Calculated properties

Within HISS, an O vacancy in amorphous Ga-Sn oxide (Ga:Sn = 1:1) (remark: a learned potential made the glass; not checked against measurements) is found to have a σ(E_m,min) over sites, single vacancy hop, q = +2 of 0.46 eV.
Within r2SCAN with half a core hole, an O atom (of a hydroxyl; neighbours Zn at 2.06 Å (which has 4 O), Zn at 2.14 Å (5 O), Ga at 2.15 Å (5 O); H at 0.970 Å; 0.97 Å from the defect) at interstitial H (charge +1; as a hydroxyl; nearest metals Zn at 2.5 Å, Zn at 2.5 Å, Ga at 2.7 Å, Zn at 2.9 Å and Zn at 3.3 Å) in amorphous Ga-Zn oxide (Ga:Zn = 1:5) (1 eV broadening, energy scale calibrated to ZnO's measured peak) (remark: such values missed their lab check; a learned potential made the glass) is found to have a leading-edge position of the O K-edge XAS at σ_abs = 0.25 Mb of 533.73 eV, a spectral centroid E_c of the oxygen K-edge absorption in the range 528 to 548 eV of 539.87 eV, an E_peak (O K-edge XAS, peak 1 of 2) of 537.2 eV and an absorption peak position E_peak at the O K edge (peak 2 of 2) of 540.7 eV.
Within binary-encounter-Bethe (BEB) theory on G0W0 levels//ωB97X-D3(BJ), gaseous GeCl3(NiPr2) (name: trichloro(diisopropylamino)germane) (remark: not checked against measurements) is found to have a total electron impact ionisation cross-section at 70 eV of 32.6 Å², a total electron impact ionisation cross-section at 100 eV of 31.4 Å², a total electron impact ionisation cross-section at 200 eV of 24.5 Å², a total electron impact ionisation cross-section at 500 eV of 14.1 Å² and a total electron impact ionisation cross-section at 1000 eV of 8.51 Å².
An ordered monolayer of the alkyne C10H18 (Ge-H* + R-C≡CH → Ge-CH=CHR*, R = octyl) on H-terminated Ge(111) (one H per surface Ge atom) was studied in optB88-vdW on rev-vdW-DF2 geometries (remark: this kind of calculation missed its lab check), where its packing density with the lower energy per molecule (3.61 vs. 4.81) equals 4.81 molecules/nm².
Rh on Ge's site in rutile GeO2 [P42/mnm] (charge +1, spin 1, about D2h symmetry, nucleus: O with 2 Ge at 1.90 to 1.91 Å and 1 Rh at 1.92 Å, 1.92 Å from the atom with the most spin, mean of 2 alike) was studied in hybrid DFT (HSE06), where its atomic p spin population ρ_p (PAW sphere) equals 0.084 electrons.
Within hybrid DFT (HSE06), the Sr_{Zr}–N_{O} pair in monoclinic ZrO₂ (charge +2, spin 1/2, on the O site with 3 Zr at a mean 2.09 Å, about C1 symmetry, nucleus: Zr with 6 O at 2.07 to 2.20 Å and 1 N at 2.41 Å, 2.41 Å from the atom with the most spin) is found to have a quadrupole interaction constant eQV_zz/h for zirconium-91 of -46.7 MHz, an electric field gradient asymmetry parameter of 0.27, a spin density integrated over the atom's Voronoi cell of -0.004 electrons, a s-projected spin magnetization within the atom's PAW sphere of -0.001 electrons, an atomic p spin population ρ_p (PAW sphere) of -0.001 electrons and a d-projected spin magnetization within the atom's PAW sphere of -0.003 electrons.
the gas-phase reaction RuCp2 + Si(NH2)4 → Ru(NH2)Cp + Si(NH2)3(cyclo[CHCHCHCHCH]) (second reactant: a molecular model of an amino group; surface modeled: silicon nitride) was studied in transition-state theory with Eckart tunneling on ωB97M-V//ωB97X-D3(BJ) (remark: not checked against measurements; in ωB97M-V at 300 °C it's limited by the products' separation, so only an upper bound; a second search found a slower path, over a saddle), where its log10(k_∞/cm³ molecule⁻¹ s⁻¹) at 200 °C equals -44.1, its log10(k_∞/cm³ molecule⁻¹ s⁻¹) at 300 °C equals -37.6 and its log10(k_∞/cm³ molecule⁻¹ s⁻¹) at 400 °C equals -33.8.
Within hybrid DFT (HSE06), wurtzite GaN with Mg on 12.5% of the cation sites and W on 4.17% of the cation sites (stress-free, one quasi-random Ga40Mg6W2N48 cell) (remark: this method missed its lab check) is found to have a calculated band gap (counting any defect levels) of 2.58 eV.
One impact of a neutral 50 eV Ar atom on SiO₂(101) (α-cristobalite), 4.9 nm⁻² single silanols + 2.5 nm⁻² added HCl (incident along the normal, on a line that passes 1.64 Å from O 0.3 Å below the top and 1.97 Å from H at the top, slab at 0 K) was studied in PBEsol on r2SCAN geometries (remark: not checked against measurements; a longer run might end differently; one trajectory, not a mean), where its lasting energy change of the relaxed slab holding the Ar and whatever left it, at rest, relative to the untouched slab and the free projectile equals 10.63 eV.
Within HISS, an O vacancy near the interface between amorphous SiO₂ and monolayer MoS₂, SiO₂ on top (7.3 Å into the amorphous SiO2 from interface 2, at a site bonded to 2 Si) (remark: one site in one model; not converged with the cell's size; the same calculation in HSE06 missed its lab check) is found to have an E_t − E_V (+2/0, ML MoS₂) of 0.24 eV.
Within PBEsol on HSE06 geometries, the point defect Fe_{Si} in zinc-blende SiGe [F-43m, cubic] (an ordered alloy, charge 0, spin 2, about C3v symmetry, nucleus: Fe with 4 Ge at 2.42 to 2.47 Å, part of the defect and with the most spin) (remark: transition-metal guests' couplings missed their lab check; not a gapped ground state in this method; the orbital term is left out, and may be large) is found to have a ⁵⁷Fe Fermi contact coupling of -3.47 MHz and an anisotropic ⁵⁷Fe hyperfine coupling constant b (A∥ = a + 2b) of -1.02 MHz.
Within DFT (r2SCAN), a substitutional carbon defect (C_Si) near the SiO₂-on-SiC interface (4H polytype, (11-20) plane) (0.6 Å into the amorphous SiO2 from interface 2, at a site bonded to 1 C + 3 O, Fermi level at the VBM of 4H-SiC, against graphite and Si) (remark: one site in one model; involves a charge that breaks a bond of the interface's own; its depth differs with its charge; not checked against measurements) is found to have an E_f (q = -2) of 9.87 eV.